First-principles data

With LDA, we obtain for a 2D sheet of SnPtS2Se2 (Pm) (2-layer) (remark: doubtful: it includes the strain energy of another functional's geometry) a cleavage energy Ecl of 0.28 J/m2.
With r²SCAN, we obtain for NaLi3Cu4O4 (Imm2) a mean atomic volume of 12.4 A^3/atom.
With WC, we obtain for the (010) surface of Cd2Hg3ZnTe6 (Cm) (20.2 Å film) a calculated bandgap energy of 0.85 eV.
With revPBE+D3(BJ), we obtain for a (11-20) slab of sodium bismuth sulfide (R-3m) (8.0 Å thick film) a conduction band minimum below the vacuum level of 2.77 eV.